First-principles data

compound & symmetry & method & remark & formation energy referenced to the Cm phases of SrHfTa$_2$O$_8$ and SrHfNb$_2$O$_8$ [meV atom⁻¹] \\
\hline
NbTaHfSrO$_8$ & Cm & DFT-PBEsol & doubtful: the cell and its end members may not have kept one structure & -0.425 \\